Calculated properties

With DFT-PBEsol, we obtain for zinc-blende GeSi a refractive index √ε_∞ (PBEsol) of 4.13 and a minimum phonon energy ħω at q = k_CBM − k_VBM of 12.1 meV.

With DFT-PBEsol, we obtain for PdTe2Cl6 in P-1 a refractive index √ε_∞ (PBEsol) of 2.24 and a minimum phonon energy ħω at q = k_CBM − k_VBM of 3.7 meV.